Fr₂RbFeF₆ [Fm3̄m] | r2SCAN+U | effective density of states for holes at T = 300 K 1.1e+21 cm⁻³ | splitting between the top valence band and the next same-spin band 0.00 eV | energy offset to the valence-band maximum of the other spin channel 0.98 eV
CuMg2(PO4)2 [P-1] | r²SCAN | effective density of states for holes at T = 300 K 4e+20 cm⁻³ | splitting between the top valence band and the next same-spin band 0.31 eV | energy offset to the valence-band maximum of the other spin channel 0.26 eV
Na₃Sr₂EuSb₂As [Amm2] | r2SCAN+rVV10 | effective density of states for holes at T = 300 K 3.4e+20 cm⁻³ | splitting between the top valence band and the next same-spin band 0.00 eV | energy offset to the valence-band maximum of the other spin channel 1.01 eV
MgCr₂O(PO₄)₂ [Pnma] | r2SCAN+U | effective density of states for holes at T = 300 K 7e+20 cm⁻³ | splitting between the top valence band and the next same-spin band 0.00 eV | energy offset to the valence-band maximum of the other spin channel 1.60 eV